Calculated properties

| formula | space group | system | functional | remark | result |
|---|---|---|---|---|---|
| InSc<sub>2</sub>N<sub>3</sub> | P4/mmm | neutral scandium monovacancy (site 2 of 3), 48-atom cell | EV93 | - | theoretical largest eigenvalue gap in the neighborhood of the Fermi level 0.775 eV; theoretical highest occupied to lowest unoccupied eigenvalue gap 0.000 eV |
| NbRhO<sub>4</sub> | P2/c | - | HISS | - | theoretical smallest direct gap 3.154 eV; hole effective mass m<sub>h</sub>* harmonically averaged over directions 1.373 m_0 |
| Ag<sub>4</sub>Pd<sub>3</sub> | Immm | (100) surface plane, 4.2 Å film | r²SCAN | - | specific surface energy 1.4 J m⁻² |
| NiNb2S6 | C2/m | neutral Nb interstitial, 27-atom cell, from the pure elements | r2SCAN+rVV10 | - | defect formation enthalpy ΔH<sub>f</sub> -1.1 eV |
| hexagonal tantalum diboride | - | silver substituting for tantalum, 1 in 24 | r²SCAN | - | length of lattice vector a 3.086 angstrom; c 3.334 angstrom; average distance from the dopant site to its 12 nearest neighbors 2.468 angstrom; volumetric strain based on volume per atom 0.561 % |
| SnGa<sub>2</sub>MgO<sub>6</sub> | P-3m1 | neutral tin monovacancy, 40-atom cell, from the pure elements | PET-OMat-S (machine-learned potential) | doubtful: it relaxed to a cell whose proportions differ from the given one's by over 8% | defect formation enthalpy ΔH<sub>f</sub> 9.7 eV |
| Ni<sub>3</sub>Co<sub>2</sub>As<sub>2</sub> | Ibam | - | GGA-PBEsol | - | lowest zone-centre optic mode frequency (negative when imaginary) 10.43 1/cm |
| PdCr<sub>3</sub>N | R-3m | nickel substituting for palladium, 1 in 7 | GGA-PBEsol | - | DOS within ~0.4 eV of E<sub>F</sub> 1.216 states/eV per atom; total spin magnetic moment of the cell 0.054 μ_B |
| Pd<sub>4</sub>Lu<sub>3</sub> | R-3 | neutral palladium monovacancy (site 2 of 3), 28-atom cell, Lu-rich | PET-OMAD-S (machine-learned potential) | - | defect formation enthalpy ΔH<sub>f</sub> 0.1 eV |
| CuPt<sub>4</sub>Co<sub>3</sub> | P4/mmm | (110) surface plane, 9.5 Å film | HSE | doubtful: the cells may be in different spin or electronic states, so their differences needn't come from the stated change | DOS within ~0.2 eV of E<sub>F</sub> 0.300 states/eV per atom; spin polarization near the Fermi level -28.40 %; maximum atom-resolved spin moment 2.581 μ_B |
| AlGa<sub>3</sub>In<sub>2</sub>As<sub>6</sub> | Pmm2 | selenium substituting for arsenic (site 4 of 4), 1 in 12 | HSE | - | theoretical largest eigenvalue gap in the neighborhood of the Fermi level 0.658 eV; theoretical highest occupied to lowest unoccupied eigenvalue gap 0.000 eV |
| BaCrO<sub>4</sub> (barium chromate) | Pnma | (100) surface plane, 4.5 Å film | r2SCAN+rVV10+SOC | - | E<sub>vac</sub> − E<sub>VBM</sub> 7.0 eV |
| ZnPd<sub>2</sub>Y<sub>3</sub> | P-3m1 | (10-10) surface plane, 8.5 Å film | r2SCAN+rVV10 | - | specific surface energy 1.3 J m⁻² |
| Zn<sub>4</sub>SSe<sub>3</sub> | Cm | neutral selenium monovacancy (site 3 of 3), 32-atom cell | HISS | - | theoretical largest eigenvalue gap in the neighborhood of the Fermi level 3.107 eV; theoretical highest occupied to lowest unoccupied eigenvalue gap 3.107 eV |
| CoRb<sub>2</sub>I<sub>4</sub> | P2<sub>1</sub>/m | neutral iodine monovacancy (site 1 of 3), 28-atom cell | r²SCAN | - | total spin magnetic moment of the cell 11 μ_B; maximum atom-resolved spin moment 2.487 μ_B |
| Ni<sub>5</sub>Co | P4/mmm | - | HSE | - | theoretical E<sub>gap</sub> 0.0 eV |